Calculated properties

Crystal	Symmetry	System	Theory	Remark	Result
tetragonal Fe4Ge	I4/m, No. 87	(110) facet, 4.4-Å-thick slab	HSE12s	doubtful	vacuum work function 3.63 eV
tetragonal Sn4SbAs2	I-42m, No. 121	-	LDA	-	DOS within ~0.2 eV of E_F 0.366 states/eV per atom
tetragonal La2Pd3CuAl4	P-4m2, No. 115	Cu_Pd^{×} (5-fold site), 30 atoms/cell	rev-vdW-DF2	-	DOS within ~0.4 eV of E_F 0.722 states/eV per atom
Cs2PbCl2At2	I4/mmm	-	PET-MAD-S 1.6 (machine-learned potential)	-	atomic volume 45.7 Å^3/atom
Cu2CrSe4	I-42m	sheet, 3 layers	r2SCAN+rVV10	-	calculated electronic band gap 0.23 eV
rhombohedral Au2Sn3	R-3c, No. 167	(10-11) facet, 8.8-Å-thick slab	LDA	-	vacuum work function 4.48 eV
tetragonal Ba2Ni3PdP8	P-4m2, No. 115	-	HSE06	-	atomic volume 17.9 Å^3/atom
tetragonal distrontium silicate	I4/mmm, No. 139	-	PBEsol	-	effective mass of electrons 0.53 m₀
monoclinic GaAl3P2Sb2	Cm, No. 8	-	PET-OMat-S (machine-learned potential)	-	bulk modulus K 59 GPa
SrZnCl4	I41/a	(001) surface, 10.7 Å film	SG4	-	calculated E_g^dir 4.425 eV
trigonal Ti3Cu4Al2	P-3m1, No. 164	Cd_Al, site fraction 1/8	PBEsol	-	DOS within ~0.4 eV of E_F 0.619 states/eV per atom; spin polarisation near the Fermi level 13.83 %; total spin magnetic moment of the cell 4.659 μ_B; maximum spin magnetic moment on a single atom 0.497 μ_B
Cr2Pt6B	Fm-3m	(111) surface, 9.2 Å film	PBEsol	-	surface formation energy 1.86 J/m2
rhombohedral Ti2V2C3N	R-3m, No. 166	(11-20) facet, 5.9-Å-thick slab	HSE06	-	calculated electronic band gap 0.00 eV
In4Al3As6Sb	Cm	neutral As vacancy (site 3 of 6), 42-atom cell, from the pure elements	r2SCAN	doubtful	ΔE_f 2.81 eV
monoclinic HfZrTi2S8	C2/m, No. 12	two-dimensional structure, 2L	HISS	-	calculated electronic band gap 1.59 eV
Mg6Cd9BiSe14	Cm	-	LDA	doubtful	maximum spin magnetic moment on a single atom 0.071 μ_B
trigonal YAlSi	P31m, No. 157	B_i^{×}, 27 atoms/cell	r2SCAN	-	maximum change in position of a host atom 0.203 Å
rhombohedral ScIn3S6	R3, No. 146	As_S (site 2 of 2), site fraction 1/18	B1WC	-	calculated largest energy gap near the Fermi level 1.036 eV; calculated E_LUMO − E_HOMO 1.036 eV; total spin magnetic moment of the cell 1 μ_B; maximum spin magnetic moment on a single atom 0.318 μ_B
Ni2PdSi4	Cm	-	MACE-MPA-0 (machine-learned potential)	-	S-wave velocity of the polycrystalline material 2.823 km/s; θ_D from elastic constants 392.2 K
orthorhombic CaMgPd	Pnma, No. 62	-	r2SCAN+SOC	doubtful: it includes the strain energy of another functional's geometry	ΔH_f -0.60 eV per atom
monoclinic MnS6F2	C2/m, No. 12	two-dimensional structure, 1-layer slab	HSE12s	not the ground state	maximum spin magnetic moment on a single atom 4.500 μ_B
TiPt2Se3Te3	P3m1	neutral Pt vacancy (next to 3 Se and 3 Te), 36-atom cell	r2SCAN+D3(BJ)-ATM	-	spin polarisation near the Fermi level 22.36 %; total spin magnetic moment of the cell 0.952 μ_B
orthorhombic BaNiGe	Pnma, No. 62	(100) facet, 8.8-Å-thick slab	HSE06	doubtful: it includes the strain energy of another functional's geometry	surface formation energy 0.74 J/m2
MgTlF3	Pm-3m	-	OFR2	-	calculated largest energy gap near the Fermi level 4.253 eV; calculated E_LUMO − E_HOMO 4.253 eV